- CuHgAlSe3 (Cm, monoclinic): HSE ρ 6.035 g/cm³, mean NN distance 2.435 Å, unit-cell parameter a 13.55 Å, unit cell dimension b 4.057 Å, unit cell dimension c 5.861 Å, conventional unit cell angle β 115.6 degrees
- BaSrLa2CoTe2O12 (R3, rhombohedral): GGA-PBEsol total magnetic moment per atom 0.16 μ_B/atom
- CsLi2Cl3 (P-4m2), on the lattice of CsLi2Br3: HSE06+BSE Eb (lowest direct exciton) 1.194 eV, energy of the first bright exciton 4.929 eV, refractive index n at 589 nm with electron-hole interaction 1.756
- Rb2PdH6 (Fm-3m): GW (G0W0 from r2SCAN) calculated lowest direct band-gap energy E_dir 6.187 eV